[hybrid DFT (HSE06)] SnGe2Se2Te (space group Cmc2_1), (110) surface, 5.7 Å thick: calculated VBM–CBM gap = 1.3 eV